Compound & Symmetry & Functional & Remark & Result \\
\hline
cubic SrCuO$_3$ & - & r2SCAN & the magnetic order is undecided & largest atomic moment 0.12 μB; magnetisation 0.07 T; size of the spin polarisation at Fermi level 48 %; lead of parallel spins over the best other order 2.2 meV per magnetic atom \\
tetragonal MnFe$_5$Pt$_2$ & P-4m2 & r2SCAN & - & largest atomic moment 3.41 μB; magnetisation 2.07 T; size of the spin polarisation at Fermi level 44 %; lead of parallel spins over the best other order 74 meV per magnetic atom \\
tetragonal Mn$_2$CoAs & I4$_1$/amd & r2SCAN & - & largest atomic moment 3.94 μB; magnetisation 0.26 T; size of the spin polarisation at Fermi level 25 %; lead of parallel spins over the best other order -96 meV per magnetic atom \\
cubic Pb$_2$VF$_6$ & Fm-3m & r2SCAN & the magnetic order is undecided & largest atomic moment 1.98 μB; magnetisation 0.00 T; size of the spin polarisation at Fermi level 0.0 %; lead of parallel spins over the best other order -0.4 meV per magnetic atom \\
trigonal VSi$_2$O$_2$N$_2$ & P-3m1 & r2SCAN+rVV10 & - & largest atomic moment 2.00 μB; magnetisation 0.00 T; lead of parallel spins over the best other order -452 meV per magnetic atom \\
monoclinic Mn$_2$F$_5$ & Pc & r2SCAN+U+rVV10 & - & largest atomic moment 4.26 μB; magnetisation 1.26 T; lead of parallel spins over the best other order 1.3 meV per magnetic atom \\
tetragonal Mn$_2$Fe$_2$Se$_5$ & I-4 & r2SCAN & - & largest atomic moment 3.81 μB; magnetisation 0.00 T \\
Sr2MnTiO6 & P4/mmm & r2SCAN+U & - & largest atomic moment 2.54 μB; magnetisation 0.00 T; lead of parallel spins over the best other order -41 meV per magnetic atom \\